{"formula": "ZnGaAsS", "sg": "R3m, No. 160", "case": "temperature: 300, grain: 20", "xc": "Boltzmann equation in PET-MAD, on a structure that the potential relaxed and DFT didn't", "average lattice thermal conductivity at 300 K for a grain size of 20 nm (BTE, machine-learning potential) [W/m-K]": 3.80}